HSE06 hybrid DFT gives cubic perovskite RbZnF3 (Pm-3m) a calculated band gap of 6.3 eV. evGW0@r²SCAN predicts that MgZn2CdTeSSe2 (Pm) has a calculated band gap of 2.2 eV. DFT (PBEsol) predicts that SnGe3S2Se2 (R3m) (-1.5% biaxial strain in the (0001) plane) has a calculated band gap of 0.0 eV. r2SCAN meta-GGA predicts that zinc-blende BeS (F-43m) (+3% biaxial strain in the (001) plane, other dimensions held) has a calculated band gap of 3.5 eV. Experiment gives unstrained BeS (F-43m) a band gap of 5.5 eV.